First-principles data

Q: What does rev-vdW-DF2 give for Cu(P(CH3)3)(acac) adsorbed on Al-terminated θ-CuAl2(001) precovered with 10.9 Al per nm² (1.83 nm² cell, acac: acetylacetonate) (remark: this method missed its lab check on clean surfaces; the surface itself rearranges; an adsorbed state may be short-lived; it may split as it lands; a bond is so stretched that an adsorbate may be little more than its pieces; the clean surface was searched harder than the layer; it binds differently on the clean surface)?
A: The change in adsorption energy from the clean surface (positive if weaker) is 0.69 eV.

Task: estimate the RPBE//rev-vdW-DF2 result for the reaction MoOCl4(g) + 4/7 (CH3)2NNH2(g) → Mo(s) + 4/7 HCN(g) + 4/7 CO(g) + 2/7 N2(g) + 3/14 O2(g) + 4 HCl(g) (remark: this method missed its lab check, putting depositions too far uphill).
Answer: electronic reaction energy 3.30 eV, reaction free energy with each gas at 1 bar (200 °C) 0.07 eV, reaction free energy with each gas at 1 bar (300 °C) -0.50 eV and reaction free energy with each gas at 1 bar (400 °C) -1.08 eV

Task: estimate the r2SCAN with half a core hole result for an O atom (of a hydroxyl; neighbours Zn at 2.02 Å (which has 4 O), Zn at 2.08 Å (4 O), In at 2.46 Å (5 O); H at 0.989 Å; 0.99 Å from the defect) at interstitial H (charge +1; as a hydroxyl; nearest metals Zn at 2.2 Å, Zn at 2.4 Å, Ga at 2.4 Å, In at 2.7 Å and Zn at 2.8 Å) in amorphous In-Ga-Zn-O (In:Ga:Zn = 1:3:6) (spectral broadening 1 eV, measured ZnO peak used as the energy calibration standard) (remark: such values missed their lab check; a learned potential made the glass).
Answer: onset of the O K-edge absorption (where the cross-section reaches 0.25 Mb) 533.05 eV, centroid of the O K-edge absorption (over 528 to 548 eV) 539.83 eV, peak energy of the O K-edge absorption (1st of 2 peaks) 540.2 eV and peak energy of the O K-edge absorption (2nd of 2 peaks) 546.7 eV

Task: estimate the r2SCAN ΔSCF on HSE06 geometries result for a Si atom (bonded to 2 O at 1.58 to 1.64 Å and 2 N at 1.74 to 1.77 Å; bonded to the added O; 2.0 Å into the amorphous Si4O5N2 from the interface) at a Si dangling bond (backed by two N and one O) with added O (charge -1; 2.7 Å into the amorphous Si4O5N2 from the interface) in a stack of (001)Si/Si4O5N2 structure (remark: atoms' shifts narrowly missed their lab check; one small model of the interface; the frozen core made Si's shifts 12% too large in test molecules).
Answer: core-level Si 2p binding-energy shift (relative to the same atom without the defect) -0.43 eV

Task: estimate the r2SCAN with a full core hole result for an O atom (neighbours Zn at 2.05 Å (which has 5 O), In at 2.07 Å (5 O), In at 2.20 Å (5 O), In at 2.38 Å (6 O); 3.78 Å from the defect) at an O vacancy (charge 0; the missing O was bonded to 3 In and 1 Zn; nearest metals Zn at 1.8 Å, In at 1.8 Å, In at 2.5 Å, In at 2.7 Å and Zn at 3.8 Å) in amorphous In-Zn oxide (In:Zn = 2:1) (1 eV broadening, energy scale calibrated to ZnO's measured peak) (remark: not checked against measurements; a learned potential made the glass).
Answer: peak cross-section of the O K-edge absorption (1st of 2 peaks) 0.95 Mb and peak cross-section of the O K-edge absorption (2nd of 2 peaks) 0.72 Mb

Task: estimate the RPBE//r2SCAN+rVV10 result for the etch step (*Si)3Si(OCH3) + HF(g) → (*Si)2SiF(OCH3) + *SiH (HF breaking the Si-Si back bond) on Si(111), with one H on each top Si atom (1.15 nm² cell) (remark: not checked against measurements).
Answer: adsorption energy before reaction (negative if bound) -0.18 eV and reaction energy (from the separated reactants to the product) -0.03 eV

Q: What does LAK on r2SCAN geometries give for an In atom (neighbours O at 2.09, 2.18, 2.19 and 2.27 Å; nearest metal Zn at 3.03 Å; 1.96 Å from the defect) with the most spin in its sphere at an O vacancy with one H 3.5 Å away (charge 0; as H on metal; the missing O was bonded to 3 In; the metals nearest to the vacant site are In at 2.0 Å, In at 2.3 Å, In at 2.5 Å, In at 2.8 Å and Zn at 3.4 Å) in amorphous In-Ga-Zn oxide (In:Ga:Zn = 5:1:6) (remark: not checked against measurements; a learned potential made the glass; it may ionize in a larger cell; the isotropic part lacks core polarization; this form is never the stable one in HSE06)?
A: The isotropic ¹¹⁵In hyperfine coupling is 2856 MHz, the principal ¹¹⁵In hyperfine value (smallest in size) is 2772 MHz, the principal ¹¹⁵In hyperfine value (middle in size) is 2779 MHz and the principal ¹¹⁵In hyperfine value (largest in size) is 3016 MHz.

Q: What does hybrid DFT (HSE06) give for polar orthorhombic ZrO2 (space group Pca2_1) with 3.12% of the cations replaced by Sc and 1.56% of the anions replaced by H (zero stress, one Zr31ScO63H special quasirandom structure (SQS)) (remark: not checked against measurements)?
A: The mean optical permittivity is 4.68.

Task: estimate the HSE06 on r2SCAN geometries result for an O atom (bonded to 3 In and 1 Zn at 1.92 to 2.44 Å) in amorphous In-Ga-Zn-O (In:Ga:Zn = 3:2:1) (pristine, quenched model 4) (remark: such values missed their lab check; a learned potential made the glass).
Answer: quadrupole coupling C_Q of ¹⁷O -2.67 MHz

Task: estimate the harmonic transition-state theory on optB88-vdW//rev-vdW-DF2 result for the reaction ZrI* + H* → Zr* + HI* on Al-terminated D023-ZrAl3(110) (remark: the same calculation in rev-vdW-DF2 missed its lab check on barriers; no saddle was found on the path).
Answer: log10 of the forward rate constant in s⁻¹ (200 °C, per site at unit coverages) -13.6, log10 of the forward rate constant in s⁻¹ (300 °C, per site at unit coverages) -8.6, log10 of the forward rate constant in s⁻¹ (400 °C, per site at unit coverages) -5.2 and log10 of the backward rate constant in s⁻¹ (300 °C, per site at unit coverages) 12.9

Q: What does r2SCAN+rVV10//rev-vdW-DF2 give for SiH3N(CH3)2 on silicon-terminated tetragonal WSi2(112) with a pre-existing CH3 coverage of 4.8 per nm² (1.24 nm² surface supercell) (remark: the same calculation in rev-vdW-DF2 missed its lab check on clean surfaces; it binds differently on the clean surface)?
A: The change in adsorption energy from the clean surface (positive if weaker) is 1.09 eV.

Q: What does r2SCAN+rVV10 give for initially clean NiSi(010) (Pnma setting, b the shortest axis) after adsorption of 0.9 N/nm² (surface unit cell of 1.13 nm²) (remark: a rebuilt layer, which a real surface needn't reach; from a provisional projection; the starting surface has a lower form)?
A: The mean N-Ni ICOHP (added N bonded to 2 Ni and 2 Si) is -1.48 eV, the mean N-Ni bond order ICOBI (added N bonded to 2 Ni and 2 Si) is 0.21, the mean N-Si ICOHP (added N bonded to 2 Ni and 2 Si) is -8.54 eV and the mean N-Si bond order ICOBI (added N bonded to 2 Ni and 2 Si) is 0.94.

Q: What does G0W0@ωB97X-D3(BJ)//ωB97X-D3(BJ) give for gaseous P(NH2)(OtBu)2 (name: aminobis(tert-butoxy)phosphine) (remark: not checked against measurements)?
A: The binding energy of occupied level 19 (counted from the highest, with levels of like energy grouped) is 20.2 eV, the binding energy of occupied level 20 (counted from the highest, with levels of like energy grouped) is 22.4 eV, the binding energy of occupied level 21 (counted from the highest, with levels of like energy grouped) is 25.0 eV, the binding energy of occupied level 22 (counted from the highest, with levels of like energy grouped) is 27.1 eV, the binding energy of occupied level 23 (counted from the highest, with levels of like energy grouped) is 30.5 eV and the binding energy of occupied level 24 (counted from the highest, with levels of like energy grouped) is 31.5 eV.

Q: What does PBEsol on r2SCAN geometries give for an excess Li atom in non-crystalline W36Si14N50 (atom relaxed after insertion at the largest voids, unweighted mean over sites) (remark: the same calculation in r2SCAN missed its lab check; a learned potential made the glass; an estimate, as the glass settled further at some sites; single hops understate the barrier to diffusion)?
A: The solution energy at the easiest hop's saddle (against bulk Li) is -0.46 eV.

Q: What does r2SCAN on HSE06 geometries give for the Ga_Sn–Nb_Sn pair in rutile SnO2 in P42/mnm, no. 136 (charge +1, spin 1/2, about Cs symmetry, nucleus: Sn with 6 O at 2.06 to 2.07 Å, 4.67 Å from the atom with the most spin)?
A: The net spin on the atom (in its Voronoi cell) is -0.001 electrons.

Q: What does r2SCAN+rVV10 on r2SCAN geometries give for the recoil ejection of Ga from the surface of bare a-InGaZnO4 surface (T = 0 K, cell area A = 1.16 nm², outward recoil ⊥ surface, Ga bound to 4 substrate O atoms, height −1.28 Å relative to the topmost atom) (remark: not checked against measurements; a learned potential made the glass)?
A: The frozen-atom removal energy (to take neutral Ga far away with every atom frozen) is 12.16 eV.